DFT results

Co4SiGe in P4/mmm was studied in DFT-LDA (remark: doubtful: it includes the strain energy of another functional's geometry), where its ΔH_mix relative to Co2Si (Fm-3m) and Co2Ge (Fm-3m) equals -1.390 meV per atom.